Calculated properties

[PBEsol ΔSCF on r²SCAN+rVV10 geometries] bare Pt(111), surface Pt atom (bonded to 9 Pt, and to Cl of the adsorbate; level with the adsorbate-free surface's top heavy atom; one of 4 alike) beside the adsorbed product of the step HfCl4 → HfCl3* + Cl*, coverage 0.94 per nm² (remark: its lab check passed, but had no case like this; the program warned about the relaxation's electronic state; the product may have lower forms): Pt 4f7/2 binding energy (referenced to the Fermi level, calibrated to one measured line) = 70.92 eV, ΔEB(Pt 4f7/2) relative to the substrate line = -0.14 eV
[RPBE ΔSCF on r²SCAN+rVV10 geometries] gaseous trimethyl(methylcyclopentadienyl)platinum (Pt(MeCp)Me3), Pt atom (bonded to 8 C), isolated molecule (remark: its lab check passed, but lacked some of these elements; its calibration, in a metal, may not carry over; less sure for a transition metal in a compound): EB(Pt 4f7/2) (E_vac = 0, calibrated to one experimental line) = 78.72 eV